| crystal | symmetry | system | theory | result |
|---|---|---|---|---|
| KCNO | #57 | - | GGA-PBEsol | lowest optical phonon at the zone centre (negative if imaginary) 82.62 cm⁻¹; mean electronic relative permittivity 2.390; long-wavelength refractive index (mean over directions) 1.546 |
| Cu2SrO3 | #65 | -1.5% [001] uniaxial strain | GGA-PBEsol | volume 12.9 Å³ per atom |